Computed values

trigonal TiLi2S2 (P-3m1, No. 164) by DFT (r2SCAN) (remark: the magnetic order is undecided) -> magnetic moment 0.00 μB/atom
hexagonal Th2LuSi6 (P6/mmm, No. 191) by DFT (r2SCAN) -> magnetic moment 0.00 μB/atom
trigonal Ti3PO2 (P-3m1, No. 164) by DFT (r2SCAN) -> magnetic moment 0.00 μB/atom
Pb2(SeO3)F2 (Cm) by r2SCAN+rVV10 -> magnetic moment 0.00 μB/atom
cubic Tl2YCa (Fm-3m, No. 225) by DFT (r2SCAN) -> magnetic moment 0.00 μB/atom
TbHg6Tl (Fm-3m) by DFT (r2SCAN) (remark: 4f moments left out) -> magnetic moment 0.00 μB/atom
tetragonal Zr2P3S (P4mm, No. 99) by DFT (r2SCAN) -> magnetic moment 0.00 μB/atom
tetragonal PtNb (P4/mmm, No. 123) by DFT (r2SCAN) -> magnetic moment 0.00 μB/atom
AgNO3 (R3c) by r2SCAN+rVV10 -> magnetic moment 0.00 μB/atom
BaCa3Te4 (P63/mmc) by r2SCAN+rVV10 -> magnetic moment 0.00 μB/atom
antiperovskite InLu3N by DFT (PBEsol) -> magnetic moment 0.00 μB/atom
CaZrGeO5 (P-1) by DFT (r2SCAN) -> magnetic moment 0.00 μB/atom
orthorhombic VSi2 (Fddd, No. 70) by DFT (r2SCAN) -> magnetic moment 0.00 μB/atom
Mg2SiO4 (Cmc21) by hybrid DFT (HSE06) -> magnetic moment 0.00 μB/atom
orthorhombic ZnYLiPo3 (Cmc2_1, No. 36) by r2SCAN+rVV10 -> magnetic moment 0.00 μB/atom
tetragonal Sn2Pd2Ba (P4/nmm, No. 129) by DFT (r2SCAN) -> magnetic moment 0.00 μB/atom